{"compound": "Mg₃SiO₄F₂ norbergite", "method": "HSE", "computed minimum vertical gap between the valence and conduction bands [eV]": 7.19}
{"compound": "As₂O₃", "space_group": "P2₁, No. 4", "method": "HSE06+D3", "computed minimum vertical gap between the valence and conduction bands [eV]": 4.74, "mass per unit volume [g/cc]": 4.16, "energy relative to the most stable decomposition products [meV/atom]": 6, "experiment": "As2O3 (monoclinic, P21/c): band gap 4.0 eV; As2O3 (phase not stated): density 3860 kg/m³ (293 K)"}
{"compound": "MnFe2F8", "space_group": "Cmmm", "method": "HSE", "computed minimum vertical gap between the valence and conduction bands [eV]": 2.62, "mass per unit volume [g/cc]": 3.53, "energy relative to the most stable decomposition products [meV/atom]": 18}
{"compound": "CuV₃O₈", "space_group": "P1̄, No. 2", "method": "HSE", "computed minimum vertical gap between the valence and conduction bands [eV]": 2.59}
{"compound": "Cr2(OH)3Cl3", "space_group": "Fdd2", "method": "r2SCAN+U", "computed minimum vertical gap between the valence and conduction bands [eV]": 2.54}
{"compound": "Y2PtSe4", "space_group": "P42/mnm", "method": "r2SCAN+rVV10", "computed minimum vertical gap between the valence and conduction bands [eV]": 1.50}
{"compound": "LaBi₃O₆", "space_group": "P1̄, No. 2", "method": "r2SCAN+rVV10", "computed minimum vertical gap between the valence and conduction bands [eV]": 2.62}
{"compound": "CaLa₂PtO₆", "space_group": "P2₁/c, No. 14", "system": "NM calculation", "method": "r²SCAN", "computed minimum vertical gap between the valence and conduction bands [eV]": 2.76}
{"compound": "MgTe₂I₆", "space_group": "Fddd, No. 70", "method": "HSE", "computed minimum vertical gap between the valence and conduction bands [eV]": 1.15, "computed electronic band gap Eg with SOC included [eV]": 1.06}
{"compound": "Mg3TeO5", "space_group": "P21/m", "method": "r2SCAN+rVV10", "computed minimum vertical gap between the valence and conduction bands [eV]": 3.67}
{"compound": "CsK₄GeO₃(NH)(NH₂)", "space_group": "P1, No. 1", "method": "HSE", "computed minimum vertical gap between the valence and conduction bands [eV]": 3.95}
{"compound": "Ca5As8", "space_group": "C2/m", "method": "HSE", "computed minimum vertical gap between the valence and conduction bands [eV]": 1.45}